Computed values

According to rev-vdW-DF2, an ordered monolayer of the thiol C12H26S (R-SH → RS* + ½ H2, R = dodecyl) on pristine TiN(100) (remark: this kind of calculation missed its lab check) has an energetically most favorable coverage on a per-molecule basis (out of 3.2, 3.74 and 4.48) of 4.48 molecules/nm².
According to rev-vdW-DF2, the dissociation of adsorbed COOH into adsorbed CO2 and adsorbed H on the Si-terminated (021) surface of C49-TiSi2 (indexed with a < c < b) has an O-H separation at the saddle point for the dissociating bond of 1.23 Å, an abs(ν_imag) at the TS, rigid slab of 1179 1/cm, a net Bader charge on the adsorbate in the activated complex of -1.33 e and a ZPE(TS) − ZPE(reactant state) of -0.20 eV.
At the ωB97M-V//r2SCAN+rVV10 level, the reaction Zn(OCH3)2* → Zn vacancy + Zn(OCH3)2(g) at a top Zn atom (originally bonded to 4 F and 1 O) on fluorinated wurtzite ZnO(10-10) with 11.9 F/nm² (1.34 nm² cell) (remark: not checked against measurements; the surface is metastable, as it has a lower form) shows an energy required for desorption of the etch product of 3.51 eV.
At the DD-RSH-CAM level, an As atom occupying a B lattice site (AsB) in Al7BN8 (Cm) (an ordered alloy) shows an ε(2+/0) − E_v of 3.25 eV, an E_c − ε(2+/0) of 2.66 eV, an ε(0/2−) − E_v of 4.43 eV and an E_c − ε(0/2−) of 1.48 eV.